Calculated properties

Formula  Symmetry  Theory  Remark  Highest phonon wavenumber at q = 0 (without LO–TO splitting) [cm^-1]
BaAg$_2$GeSe$_4$  I222  r2SCAN+rVV10  without LO-TO splitting  279